Computed values

HSE06 with spin–orbit coupling run on Cu2HgS2Se2Sn in No. 5, mobile electrons finished: Seebeck coefficient at 300 K (doping 1e+18 per cm³) = -178 μV/K, Seebeck coefficient at 300 K (doping 1e+19 per cm³) = -64 μV/K
r²SCAN with spin–orbit coupling run on CuGeAsS in R3m, electrons (remark: The undoped crystal's own electrons and holes change the coefficient by 10 μV/K or more up to 10¹⁹ per cm³ at 300 K, up to 10²⁰ at 600 K and up to 10²⁰ at 900 K, and the second set's often at heavier doping and lower temperature too. Those values hang on the overlap, and on giving electrons and holes the same relaxation time. r2SCAN can close a real gap. HSE06 gives these bands a gap of 0.40 eV) finished: Seebeck coefficient at 300 K (doping 1e+18 per cm³) = -71 μV/K, Seebeck coefficient at 300 K (doping 1e+19 per cm³) = -85 μV/K, Seebeck coefficient at 300 K (doping 1e+20 per cm³) = -93 μV/K, Seebeck coefficient at 300 K (doping 1e+21 per cm³) = -29 μV/K
HSE06 with spin–orbit coupling run on AgAsTeO6 in P-31c, electrons finished: Seebeck coefficient at 300 K (doping 1e+18 per cm³) = -365 μV/K, Seebeck coefficient at 300 K (doping 1e+19 per cm³) = -179 μV/K, Seebeck coefficient at 300 K (doping 1e+20 per cm³) = -52 μV/K
HSE06 with spin–orbit coupling run on rucklidgeite (Bi2PbTe4), mobile electrons finished: Seebeck coefficient at 300 K (doping 1e+18 per cm³) = -157 μV/K, Seebeck coefficient at 300 K (doping 1e+19 per cm³) = -109 μV/K, Seebeck coefficient at 300 K (doping 1e+20 per cm³) = -31 μV/K
r²SCAN with spin–orbit coupling run on B5Ba2LiO10 in No. 11, holes in the valence band finished: Seebeck coefficient at 300 K (doping 1e+18 per cm³) = 700 μV/K, Seebeck coefficient at 300 K (doping 1e+19 per cm³) = 502 μV/K, Seebeck coefficient at 300 K (doping 1e+20 per cm³) = 305 μV/K, Seebeck coefficient at 300 K (doping 1e+21 per cm³) = 118 μV/K
r²SCAN with spin–orbit coupling run on HgNa2Pb in No. 216, mobile electrons (remark: The undoped crystal's own electrons and holes change the coefficient by 10 μV/K or more up to 10²⁰ per cm³ at 300 K, up to 10²¹ at 600 K and up to 10²¹ at 900 K, and the second set's often at heavier doping and lower temperature too. Those values hang on the overlap, and on giving electrons and holes the same relaxation time. r2SCAN can close a real gap. HSE06 gives these bands no gap) finished: Seebeck coefficient at 300 K (doping 1e+18 per cm³) = -16 μV/K, Seebeck coefficient at 300 K (doping 1e+19 per cm³) = -16 μV/K, Seebeck coefficient at 300 K (doping 1e+20 per cm³) = -16 μV/K, Seebeck coefficient at 300 K (doping 1e+21 per cm³) = -24 μV/K
r²SCAN with spin–orbit coupling run on O5V2 in No. 63, holes in the valence band (remark: The holes are so heavy that they may hop rather than move in bands, which the calculation assumes) finished: Seebeck coefficient at 300 K (doping 1e+18 per cm³) = 811 μV/K, Seebeck coefficient at 300 K (doping 1e+19 per cm³) = 613 μV/K, Seebeck coefficient at 300 K (doping 1e+20 per cm³) = 414 μV/K, Seebeck coefficient at 300 K (doping 1e+21 per cm³) = 216 μV/K
r²SCAN with spin–orbit coupling run on ordered In0.5Al0.5N in No. 33, holes in the valence band finished: Seebeck coefficient at 300 K (doping 1e+18 per cm³) = 666 μV/K, Seebeck coefficient at 300 K (doping 1e+19 per cm³) = 469 μV/K, Seebeck coefficient at 300 K (doping 1e+20 per cm³) = 280 μV/K, Seebeck coefficient at 300 K (doping 1e+21 per cm³) = 119 μV/K
HSE06 with spin–orbit coupling run on MgO6Y2Zr in No. 14, mobile electrons finished: Seebeck coefficient at 300 K (doping 1e+18 per cm³) = -531 μV/K, Seebeck coefficient at 300 K (doping 1e+19 per cm³) = -334 μV/K, Seebeck coefficient at 300 K (doping 1e+20 per cm³) = -154 μV/K, Seebeck coefficient at 300 K (doping 1e+21 per cm³) = -43 μV/K
HSE06 with spin–orbit coupling run on BaH4Mg in No. 63, holes in the valence band finished: Seebeck coefficient at 300 K (doping 1e+18 per cm³) = 418 μV/K, Seebeck coefficient at 300 K (doping 1e+19 per cm³) = 226 μV/K, Seebeck coefficient at 300 K (doping 1e+20 per cm³) = 77 μV/K
HSE06 with spin–orbit coupling run on BaGaLaO4 in No. 19, holes in the valence band finished: Seebeck coefficient at 300 K (doping 1e+18 per cm³) = 641 μV/K, Seebeck coefficient at 300 K (doping 1e+19 per cm³) = 444 μV/K, Seebeck coefficient at 300 K (doping 1e+20 per cm³) = 259 μV/K, Seebeck coefficient at 300 K (doping 1e+21 per cm³) = 119 μV/K
HSE06 with spin–orbit coupling run on La3AlS6 in Cmc21, holes finished: Seebeck coefficient at 300 K (doping 1e+18 per cm³) = 572 μV/K, Seebeck coefficient at 300 K (doping 1e+19 per cm³) = 375 μV/K, Seebeck coefficient at 300 K (doping 1e+20 per cm³) = 187 μV/K, Seebeck coefficient at 300 K (doping 1e+21 per cm³) = 39 μV/K
r²SCAN with spin–orbit coupling run on kawazulite (Bi2SeTe2), holes in the valence band (remark: The undoped crystal's own electrons and holes change the coefficient by 10 μV/K or more up to 10¹⁸ per cm³ at 300 K, up to 10¹⁹ at 600 K and up to 10²⁰ at 900 K, and the second set's often at heavier doping and lower temperature too. Those values, of which some even have their sign reversed, hang on the gap, and on giving electrons and holes the same relaxation time. r2SCAN usually makes a gap too narrow. HSE06 gives these bands a gap of 0.27 eV) finished: Seebeck coefficient at 300 K (doping 1e+18 per cm³) = 463 μV/K, Seebeck coefficient at 300 K (doping 1e+19 per cm³) = 334 μV/K, Seebeck coefficient at 300 K (doping 1e+20 per cm³) = 147 μV/K, Seebeck coefficient at 300 K (doping 1e+21 per cm³) = 33 μV/K
r²SCAN with spin–orbit coupling run on ordered CdTe0.2S0.8 in No. 119, mobile electrons (remark: The undoped crystal's own electrons and holes change the coefficient by 10 μV/K or more up to 10¹⁸ per cm³ at 900 K, and the second set's often at heavier doping and lower temperature too. Those values hang on the gap, and on giving electrons and holes the same relaxation time. r2SCAN usually makes a gap too narrow. HSE06 gives these bands a gap of 1.21 eV) finished: Seebeck coefficient at 300 K (doping 1e+18 per cm³) = -241 μV/K, Seebeck coefficient at 300 K (doping 1e+19 per cm³) = -87 μV/K, Seebeck coefficient at 300 K (doping 1e+20 per cm³) = -25 μV/K
HSE06 with spin–orbit coupling run on K2ScSi4O10F in I4/m, holes finished: Seebeck coefficient at 300 K (doping 1e+18 per cm³) = 682 μV/K, Seebeck coefficient at 300 K (doping 1e+19 per cm³) = 483 μV/K, Seebeck coefficient at 300 K (doping 1e+20 per cm³) = 287 μV/K, Seebeck coefficient at 300 K (doping 1e+21 per cm³) = 101 μV/K
HSE06 with spin–orbit coupling run on CrF2O2 in No. 14, holes in the valence band (remark: The holes are so heavy that they may hop rather than move in bands, which the calculation assumes) finished: Seebeck coefficient at 300 K (doping 1e+18 per cm³) = 822 μV/K, Seebeck coefficient at 300 K (doping 1e+19 per cm³) = 623 μV/K, Seebeck coefficient at 300 K (doping 1e+20 per cm³) = 425 μV/K, Seebeck coefficient at 300 K (doping 1e+21 per cm³) = 225 μV/K
r²SCAN+U with spin–orbit coupling run on CaF6Ni in No. 148, holes in the valence band (remark: The holes are so heavy that they may hop rather than move in bands, which the calculation assumes) finished: Seebeck coefficient at 300 K (doping 1e+18 per cm³) = 820 μV/K, Seebeck coefficient at 300 K (doping 1e+19 per cm³) = 622 μV/K, Seebeck coefficient at 300 K (doping 1e+20 per cm³) = 424 μV/K, Seebeck coefficient at 300 K (doping 1e+21 per cm³) = 226 μV/K
r²SCAN with spin–orbit coupling run on Ba2O2Sb2Se3 in No. 12, holes in the valence band (remark: The undoped crystal's own electrons and holes change the coefficient by 10 μV/K or more up to 10¹⁸ per cm³ at 900 K, and the second set's often at heavier doping and lower temperature too. Those values hang on the gap, and on giving electrons and holes the same relaxation time. r2SCAN usually makes a gap too narrow. HSE06 gives these bands a gap of 1.39 eV) finished: Seebeck coefficient at 300 K (doping 1e+18 per cm³) = 469 μV/K, Seebeck coefficient at 300 K (doping 1e+19 per cm³) = 278 μV/K, Seebeck coefficient at 300 K (doping 1e+20 per cm³) = 129 μV/K, Seebeck coefficient at 300 K (doping 1e+21 per cm³) = 41 μV/K
HSE06 with spin–orbit coupling run on AgInSeS in Cc, electrons finished: Seebeck coefficient at 300 K (doping 1e+18 per cm³) = -240 μV/K, Seebeck coefficient at 300 K (doping 1e+19 per cm³) = -86 μV/K, Seebeck coefficient at 300 K (doping 1e+20 per cm³) = -24 μV/K
HSE06 with spin–orbit coupling run on NbOBr3 in P-421m, holes finished: Seebeck coefficient at 300 K (doping 1e+18 per cm³) = 679 μV/K, Seebeck coefficient at 300 K (doping 1e+19 per cm³) = 481 μV/K, Seebeck coefficient at 300 K (doping 1e+20 per cm³) = 284 μV/K, Seebeck coefficient at 300 K (doping 1e+21 per cm³) = 102 μV/K
HSE06 with spin–orbit coupling run on K2BaCr2O8 in R-3m, electrons finished: Seebeck coefficient at 300 K (doping 1e+18 per cm³) = -727 μV/K, Seebeck coefficient at 300 K (doping 1e+19 per cm³) = -529 μV/K, Seebeck coefficient at 300 K (doping 1e+20 per cm³) = -332 μV/K, Seebeck coefficient at 300 K (doping 1e+21 per cm³) = -146 μV/K
r²SCAN with spin–orbit coupling run on GeO6S2 in No. 14, mobile electrons finished: Seebeck coefficient at 300 K (doping 1e+18 per cm³) = -438 μV/K, Seebeck coefficient at 300 K (doping 1e+19 per cm³) = -244 μV/K, Seebeck coefficient at 300 K (doping 1e+20 per cm³) = -86 μV/K
HSE06 with spin–orbit coupling run on Bi12GeO20 in No. 197, holes in the valence band finished: Seebeck coefficient at 300 K (doping 1e+18 per cm³) = 606 μV/K, Seebeck coefficient at 300 K (doping 1e+19 per cm³) = 408 μV/K, Seebeck coefficient at 300 K (doping 1e+20 per cm³) = 221 μV/K, Seebeck coefficient at 300 K (doping 1e+21 per cm³) = 77 μV/K
r²SCAN with spin–orbit coupling run on AgGaSe4Zn2 in No. 6, holes in the valence band (remark: The undoped crystal's own electrons and holes change the coefficient by 10 μV/K or more up to 10¹⁹ per cm³ at 300 K, up to 10²⁰ at 600 K and up to 10²⁰ at 900 K, and the second set's often at heavier doping and lower temperature too. Those values, of which some even have their sign reversed, hang on the gap, and on giving electrons and holes the same relaxation time. r2SCAN usually makes a gap too narrow. HSE06 gives these bands a gap of 0.53 eV) finished: Seebeck coefficient at 300 K (doping 1e+18 per cm³) = -18 μV/K, Seebeck coefficient at 300 K (doping 1e+19 per cm³) = 182 μV/K, Seebeck coefficient at 300 K (doping 1e+20 per cm³) = 110 μV/K, Seebeck coefficient at 300 K (doping 1e+21 per cm³) = 32 μV/K